DFT results

According to optB88-vdW, V2Tl (I4/mmm) (on the lattice of Nb2Tl) has a density of states within about 0.2 eV of the Fermi level of 1.107 states/eV per atom and a mean Fermi velocity of 2.602 10⁵ m/s.

According to LDA, MgNiO$_2$ (I4$_1$/amd, No. 141) (biaxial ε$_∥$ = +1%, (001) plane) (remark: not the ground state) has a density of states within about 0.2 eV of the Fermi level of 0.482 states/eV per atom, a spin polarisation near the Fermi level of 16.62 % and a largest spin moment on one atom of 0.757 μB.

At the LAK level, Hf$_4$Mo (R$\bar{3}$m, No. 166) shows a density of states within about 0.2 eV of the Fermi level of 0.839 states/eV per atom.

According to r2SCAN, ZrPtZn (P-62m) (on the lattice of ZrPtAl) (remark: doubtful: it relaxed to a cell whose proportions differ from the given one's by over 8%) has a density of states within about 0.2 eV of the Fermi level of 0.750 states/eV per atom.

At the r2SCAN level, L12 TiPd$_3$ (Pm$\bar{3}$m, No. 221) (biaxial ε$_∥$ = -1.5%, (111) plane) (remark: doubtful: the average over energy may be far from the value at the Fermi level itself, and can even change the other way) shows a density of states within about 0.2 eV of the Fermi level of 0.487 states/eV per atom.

At the HSE06 level, TiVZn$_4$ (F$\bar{4}$3m, No. 216) (remark: not the ground state) shows a density of states within about 0.2 eV of the Fermi level of 0.197 states/eV per atom, a spin polarisation near the Fermi level of -35.98 % and a largest spin moment on one atom of 3.063 μB.

According to HSE03, In$_4$BSb$_5$ (Imm2, No. 44) (biaxial ε$_∥$ = -0.5%, (001) plane) has a density of states within about 0.2 eV of the Fermi level of 0.017 states/eV per atom, an energy relative to the unstrained cell of 0.376 meV/atom and a mean in-plane stress, positive in tension of -0.387 GPa.

According to revTPSS, Cd2PbSSeTe (I4mm) has a density of states within about 0.2 eV of the Fermi level of 0.229 states/eV per atom.

According to r2SCAN, ScZrRuFe (F-43m) (-2.25% biaxial strain in the (001) plane) has a density of states within about 0.2 eV of the Fermi level of 0.495 states/eV per atom, a mean Fermi velocity of 5.560 10⁵ m/s, an energy relative to the unstrained cell of 18.28 meV/atom and a mean in-plane stress, positive in tension of -8.317 GPa.

At the r2SCAN+SOC level, MoP (P-6m2) shows a density of states within about 0.2 eV of the Fermi level of 0.376 states/eV per atom and a mean Fermi velocity of 6.340 10⁵ m/s.

At the LAK level, Ta$_4$CN$_3$ (Pmm2, No. 25) shows a density of states within about 0.2 eV of the Fermi level of 0.429 states/eV per atom.

At the TM level, Al$_3$InSe$_4$ (Pm$\bar{3}$m, No. 221) (+1.6% uniaxial deformation along [110]) (remark: doubtful) shows a density of states within about 0.2 eV of the Fermi level of 0.468 states/eV per atom.

At the HSEsol level, Ti$_2$TaRh$_3$ (P4/mmm, No. 123) shows a density of states within about 0.2 eV of the Fermi level of 0.617 states/eV per atom.

At the optB88-vdW level, La4N3 (Pm-3m) (on the lattice of Y4N3) shows a density of states within about 0.2 eV of the Fermi level of 0.406 states/eV per atom.

At the r2SCAN+SOC level, Zr$_4$CN$_3$ (P2/m, No. 10) shows a density of states within about 0.2 eV of the Fermi level of 0.279 states/eV per atom.

At the PBEsol level, V$_4$C$_2$PS (P$\bar{6}$m2, No. 187) shows a density of states within about 0.2 eV of the Fermi level of 0.559 states/eV per atom, a shear modulus (Hill average) of 142.7 GPa, a Young's modulus (Hill average) of 355.5 GPa, an elastic constant C11 of 392.0 GPa, an elastic constant C12 of 112.9 GPa and an elastic constant C13 of 178.9 GPa.

According to r2SCAN, BaAu3Ga2 (P6/mmm) has a density of states within about 0.2 eV of the Fermi level of 0.398 states/eV per atom, a Drude plasma energy (mean over directions) of 5.929 eV, a Drude plasma energy (in the basal plane) of 4.388 eV, a Drude plasma energy (along c) of 8.182 eV, a resistivity times mean free path, ρλ (mean over directions) of 12.42 10⁻¹⁶ Ω m² and a resistivity times mean free path, ρλ (in the basal plane) of 17.76 10⁻¹⁶ Ω m².

At the r2SCAN+rVV10 level, NbSn$_2$S$_6$ (R$\bar{3}$, No. 148) shows a density of states within about 0.2 eV of the Fermi level of 0.251 states/eV per atom.

According to AM05, Y$_2$TiIn$_2$ (Immm, No. 71) (in the unit cell of Y$_2$ScIn$_2$) (remark: doubtful: a missing or small moment may come from starting with too little spin, or none) has a density of states within about 0.2 eV of the Fermi level of 1.511 states/eV per atom and a largest spin moment on one atom of 0.000 μB.

At the PBEsol level, NaCs$_4$NBr$_2$ (R$\bar{3}$m, No. 166) shows a density of states within about 0.2 eV of the Fermi level of 0.685 states/eV per atom.

At the r2SCAN level, Zr$_4$SnC$_2$Sb (P$\bar{6}$m2, No. 187) shows a density of states within about 0.2 eV of the Fermi level of 0.479 states/eV per atom.

At the HSE06 level, Nb$_2$PtAl$_3$ (Cmmm, No. 65) (biaxial ε$_∥$ = +1%, (001) plane) shows a density of states within about 0.2 eV of the Fermi level of 0.264 states/eV per atom, an energy relative to the unstrained cell of 2.851 meV/atom and a mean in-plane stress, positive in tension of 2.689 GPa.

According to HSE06, SrCuGe (P63/mmc) (+1.6% biaxial strain in the (11-20) plane, other dimensions held) has a density of states within about 0.2 eV of the Fermi level of 0.442 states/eV per atom, an energy relative to the unstrained cell of 3.961 meV/atom and a mean in-plane stress, positive in tension of 1.686 GPa.

At the r2SCAN level, epsilon-Au$_3$In (biaxial ε$_∥$ = -0.75%, (001) plane) shows a density of states within about 0.2 eV of the Fermi level of 0.285 states/eV per atom, an energy relative to the unstrained cell of 1.066 meV/atom and a mean in-plane stress, positive in tension of -1.287 GPa.